Calculated properties

Q: What does harmonic transition-state theory on rev-vdW-DF2 give for the reaction Hf(cyclo[CCHCHCHCH])(NH)Cl* → Hf(cyclo[CCHCHCHCH])Cl* + NH* on Hf/N-terminated HfN(100) (remark: this method missed its lab check on barriers)?
A: The log10(k1/s⁻¹), forward step, T = 200 °C is -9.8, the log10(k1/s⁻¹), forward step, T = 300 °C is -5.8, the log10(k1/s⁻¹), forward step, T = 400 °C is -3.0 and the log10 of the reverse rate constant in s⁻¹ at 300 °C, per site at unit coverages is 8.6.

Task: estimate the harmonic transition-state theory on RPBE//rev-vdW-DF2 result for the reaction MoH2Cp2* → MoH2(Cp)* + (Cp)* on Mo(110) precovered with 11.4 NH per nm² (1.75 nm² cell) (remark: it may split as it lands; may be too fast, as any rise to the separated fragments isn't counted; the reactant is unbound in this method, so this means little).
Answer: log10(k1/s⁻¹), forward step, T = 200 °C -15.2, log10(k1/s⁻¹), forward step, T = 300 °C -10.4 and log10(k1/s⁻¹), forward step, T = 400 °C -6.9

Task: estimate the harmonic transition-state theory on optB88-vdW//rev-vdW-DF2 result for the Ir(CH2CHCH2)(CO)3* + O* → Ir(CH2CHCH)(CO)3* + OH* step on the (100) surface of Ir (remark: the same calculation in rev-vdW-DF2 missed its lab check on barriers).
Answer: log10 k_fwd (s⁻¹ per site, unit coverages) at 200 °C 0.9, log10 k_fwd (s⁻¹ per site, unit coverages) at 300 °C 3.1, log10 k_fwd (s⁻¹ per site, unit coverages) at 400 °C 4.6 and log10 of the reverse rate constant in s⁻¹ at 300 °C, per site at unit coverages -1.1

Task: estimate the harmonic transition-state theory on r²SCAN+rVV10//rev-vdW-DF2 result for the reaction N2O* → N2* + O* on Ru(0001) precovered with 1.3 cod per nm² (1.59 nm² cell, cod: 1,5-cyclooctadiene) (remark: the same calculation in rev-vdW-DF2 missed its lab check on clean surfaces' barriers).
Answer: log10(k1/s⁻¹), forward step, T = 200 °C 11.7, log10(k1/s⁻¹), forward step, T = 300 °C 12.0, log10(k1/s⁻¹), forward step, T = 400 °C 12.2, log10 of the reverse rate constant in s⁻¹ at 300 °C, per site at unit coverages -13.3 and common logarithm of the reaction probability per surface collision from the gas phase at 300 °C, layer blocking not included 0.0

Task: estimate the harmonic transition-state theory on rev-vdW-DF2 result for the reaction NiCl2* → NiCl* + Cl* on Ni/Si-terminated NiSi(010) (axes b < a < c) (remark: this method missed its lab check on barriers; the saddle has no imaginary mode on a rigid slab; it probably has a faster way to split).
Answer: log10(k1/s⁻¹), forward step, T = 200 °C 12.1, log10(k1/s⁻¹), forward step, T = 300 °C 12.1, log10(k1/s⁻¹), forward step, T = 400 °C 12.1, log10 of the reverse rate constant in s⁻¹ at 300 °C, per site at unit coverages 7.5 and log10 of the reaction probability per incident gas molecule at 300 °C 0.0

Q: What does harmonic transition-state theory on optB88-vdW//rev-vdW-DF2 give for the reaction Al(Me-amd)I2* → AlI2* + Me-amd* on Al/Cu-terminated θ-CuAl2(101) (Me-amd: N,N'-dimethylacetamidinate) (remark: the same calculation in rev-vdW-DF2 missed its lab check on barriers)?
A: The log10(k1/s⁻¹), forward step, T = 200 °C is 8.8, the log10(k1/s⁻¹), forward step, T = 300 °C is 9.6, the log10(k1/s⁻¹), forward step, T = 400 °C is 10.2 and the log10 of the reaction probability per incident gas molecule at 300 °C is 0.0.

Task: estimate the harmonic transition-state theory on rev-vdW-DF2 result for the reaction Si2H6* + F* → SiH3SiH2* + HF* on Si-terminated tetragonal WSi2(112) precovered with 14.5 F per nm² (1.24 nm² cell) (remark: this method missed its lab check on clean surfaces' barriers; the surface itself rearranges; the layer rearranges into a lower form than its reference; the layer has a lower arrangement that the search missed; the layer rearranges into a higher form than its reference, and a lower one may exist; may include a further rebuilding of the surface).
Answer: log10 k_fwd (s⁻¹ per site, unit coverages) at 200 °C -13.3, log10 k_fwd (s⁻¹ per site, unit coverages) at 300 °C -8.9 and log10 k_fwd (s⁻¹ per site, unit coverages) at 400 °C -5.9

Q: What does harmonic transition-state theory on r²SCAN+rVV10//rev-vdW-DF2 give for the surface reaction AlH(CH3)_ads → Al(CH3)_ads + H_ads on RuAl(110), Al/Ru termination (remark: the same calculation in rev-vdW-DF2 missed its lab check on barriers; the slab's lower magnetic state isn't used)?
A: The log10(k1/s⁻¹), forward step, T = 200 °C is 12.3, the log10(k1/s⁻¹), forward step, T = 300 °C is 12.5 and the log10(k1/s⁻¹), forward step, T = 400 °C is 12.6.

Task: estimate the harmonic transition-state theory on optB88-vdW//rev-vdW-DF2 result for the surface reaction CH3NHCH2_ads → CH3NHCH_ads + H_ads on CoSi2(110), Co/Si termination (remark: the same calculation in rev-vdW-DF2 missed its lab check on barriers; the barrier may be too low, as DFT didn't follow the whole path).
Answer: log10(k1/s⁻¹), forward step, T = 200 °C 1.3, log10(k1/s⁻¹), forward step, T = 300 °C 3.4, log10(k1/s⁻¹), forward step, T = 400 °C 4.9 and log10 of the reverse rate constant in s⁻¹ at 300 °C, per site at unit coverages 6.0

Task: estimate the harmonic transition-state theory on RPBE//rev-vdW-DF2 result for the elementary step CHCHCHCHCCHCH* + * → CHCHCCHCHCHC* + H* on Rh(100).
Answer: log10(k1/s⁻¹), forward step, T = 200 °C 8.4, log10(k1/s⁻¹), forward step, T = 300 °C 9.3, log10(k1/s⁻¹), forward step, T = 400 °C 10.0 and log10 of the reverse rate constant in s⁻¹ at 300 °C, per site at unit coverages 6.7

Task: estimate the harmonic transition-state theory on r²SCAN+rVV10//rev-vdW-DF2 result for the SiF4* → SiF3* + F* elementary reaction on Si-terminated ZrSi2 ((021) facet, axes c < a < b) (remark: the same calculation in rev-vdW-DF2 missed its lab check on barriers; DFT didn't follow the whole path).
Answer: log10(k1/s⁻¹), forward step, T = 200 °C 8.9, log10(k1/s⁻¹), forward step, T = 300 °C 9.4, log10(k1/s⁻¹), forward step, T = 400 °C 9.7, log10 of the reverse rate constant in s⁻¹ at 300 °C, per site at unit coverages 2.0 and log10 of the reaction probability per incident gas molecule at 300 °C -3.6

Task: estimate the harmonic transition-state theory on rev-vdW-DF2 result for the reaction HiPr-amd* → iPr-amd* + H* on Al-terminated Ni2Al3(10-11) (HiPr-amd: N,N'-diisopropylacetamidine, iPr-amd: N,N'-diisopropylacetamidinate) (remark: this method missed its lab check on barriers).
Answer: log10(k1/s⁻¹), forward step, T = 200 °C 5.3, log10(k1/s⁻¹), forward step, T = 300 °C 6.8, log10(k1/s⁻¹), forward step, T = 400 °C 7.8, log10 of the reverse rate constant in s⁻¹ at 300 °C, per site at unit coverages -1.1 and log10 of the reaction probability per incident gas molecule at 300 °C 0.0

Task: estimate the harmonic transition-state theory on optB88-vdW//rev-vdW-DF2 result for the reaction AlF3* → AlF2* + F* on Al-terminated D023-ZrAl3(110) (remark: the same calculation in rev-vdW-DF2 missed its lab check on barriers).
Answer: log10(k1/s⁻¹), forward step, T = 200 °C 7.5, log10(k1/s⁻¹), forward step, T = 300 °C 8.5, log10(k1/s⁻¹), forward step, T = 400 °C 9.2, log10 of the reverse rate constant in s⁻¹ at 300 °C, per site at unit coverages 10.8 and log10 of the reaction probability per incident gas molecule at 300 °C 0.0

Q: What does harmonic transition-state theory on optB88-vdW//rev-vdW-DF2 give for the reaction AlH(dmap)* → Al(dmap)* + H* on Al-terminated NiAl(100) (dmap: 1-dimethylamino-2-propoxide) (remark: the same calculation in rev-vdW-DF2 missed its lab check on barriers)?
A: The log10(k1/s⁻¹), forward step, T = 200 °C is 9.7, the log10(k1/s⁻¹), forward step, T = 300 °C is 10.4, the log10(k1/s⁻¹), forward step, T = 400 °C is 10.9 and the log10 of the reverse rate constant in s⁻¹ at 300 °C, per site at unit coverages is 9.4.

Task: estimate the harmonic transition-state theory on r²SCAN+rVV10//rev-vdW-DF2 result for the reaction cyclo[C(CH3)(NCH3)N(CH3)Si]* → SiN(C(CH3)(NCH3))(CH3)* on Ni(111) (remark: the same calculation in rev-vdW-DF2 missed its lab check on barriers; a bond is so stretched that an adsorbate may be little more than its pieces; the saddle has no imaginary mode on a rigid slab).
Answer: log10(k1/s⁻¹), forward step, T = 200 °C 11.8, log10(k1/s⁻¹), forward step, T = 300 °C 11.9 and log10(k1/s⁻¹), forward step, T = 400 °C 12.0

Q: What does harmonic transition-state theory on r²SCAN+rVV10//rev-vdW-DF2 give for the elementary step RhCl(CO)2* → Rh(CO)2* + Cl* on RhAl(110) (Al/Rh termination, Rh precoverage 15.8 nm⁻²) (1.01 nm² cell) (remark: the same calculation in rev-vdW-DF2 missed its lab check on clean surfaces' barriers; the surface itself rearranges; may be too fast, as any rise to the separated fragments isn't counted)?
A: The log10(k1/s⁻¹), forward step, T = 200 °C is 12.2, the log10(k1/s⁻¹), forward step, T = 300 °C is 12.2 and the log10(k1/s⁻¹), forward step, T = 400 °C is 12.2.

Task: estimate the harmonic transition-state theory on optB88-vdW//rev-vdW-DF2 result for the reaction Ti(N(CH3)2)2(NH)Cl* → Ti(N(CH3)2)2(HCl)N* on N/Ti-terminated TiN(100) (remark: the same calculation in rev-vdW-DF2 missed its lab check on barriers; probably too high; no saddle, and the path may rise further).
Answer: log10(k1/s⁻¹), forward step, T = 200 °C -12.0, log10(k1/s⁻¹), forward step, T = 300 °C -7.1 and log10(k1/s⁻¹), forward step, T = 400 °C -3.7

Task: estimate the harmonic transition-state theory on rev-vdW-DF2 result for CHCHCC* dissociating to C2H2* + C2* on Si/Ti-terminated C54 TiSi2(131) in the a < b < c axis convention (remark: this method missed its lab check on barriers).
Answer: log10(k1/s⁻¹), forward step, T = 200 °C -4.4, log10(k1/s⁻¹), forward step, T = 300 °C -1.2, log10(k1/s⁻¹), forward step, T = 400 °C 1.0 and log10 of the reverse rate constant in s⁻¹ at 300 °C, per site at unit coverages -1.0

Task: estimate the harmonic transition-state theory on rev-vdW-DF2 result for the reaction SiH4* → SiH3* + H* on Si-terminated NiSi2(111) precovered with 1.7 PF3 per nm² (1.15 nm² cell) (remark: this method missed its lab check on clean surfaces' barriers).
Answer: log10(k1/s⁻¹), forward step, T = 200 °C 4.4, log10(k1/s⁻¹), forward step, T = 300 °C 5.6, log10(k1/s⁻¹), forward step, T = 400 °C 6.5 and common logarithm of the reaction probability per surface collision from the gas phase at 300 °C, layer blocking not included -6.0

Task: estimate the harmonic transition-state theory on RPBE//rev-vdW-DF2 result for the reaction Si3H8* → SiH3SiH2* + SiH3* on Co/Si-terminated CoSi(100) precovered with 8.5 Cl per nm² (1.17 nm² cell) (remark: the surface itself rearranges; it may split as it lands; no saddle, and the path may rise further; the reactant is unbound in this method, so this means little).
Answer: log10(k1/s⁻¹), forward step, T = 200 °C -22.9, log10(k1/s⁻¹), forward step, T = 300 °C -17.5 and log10(k1/s⁻¹), forward step, T = 400 °C -13.6